Calculations on Hf$_3$Se$_2$Te$_4$ (#164) with HSEsol+SOC yield a theoretical energy band gap of 0.00 eV.

Calculations on Na2AgAuTe2 (P-6m2) with HSE03 yield a theoretical energy band gap of 0.00 eV.

Calculations on La$_4$InSbSe$_2$ (#10) with GGA-PBEsol yield a theoretical energy band gap of 0.00 eV.

With HSE, we obtain for Sn$_2$Zn$_3$Se$_2$Te$_3$ (#44) a theoretical energy band gap of 0.00 eV.

With MN15-L, we obtain for Na$_5$CuO$_2$Te (#123) a theoretical energy band gap of 1.27 eV.

With HSE, we obtain for Ru$_4$AgGa$_5$ (#123) a theoretical energy band gap of 0.00 eV.

Calculations on TeO$_2$ (#46) with revTPSS yield a theoretical energy band gap of 3.00 eV. In the lab, TeO2 (amorphous) shows an optical gap of 3.37 eV.

With SOGGA11-X, we obtain for Zn$_2$CdPb$_4$STe$_6$ (#8) a theoretical energy band gap of 2.60 eV.

Calculations on Pb3CdSe4 (Amm2) (at 4 GPa) with TASK yield a theoretical energy band gap of 1.10 eV.

Calculations on Ca$_3$Ir$_2$O$_6$ (#167) (lattice fixed to that of Ca$_3$Co$_2$O$_6$) with HSE yield a theoretical energy band gap of 1.40 eV.

Calculations on Na$_2$BePbP$_2$ (#156) (-2% biaxial strain parallel to (0001)) with B1WC yield a theoretical energy band gap of 0.81 eV.

Calculations on Sn$_4$SbAs$_2$ (#42) with HSE yield a theoretical energy band gap of 0.00 eV.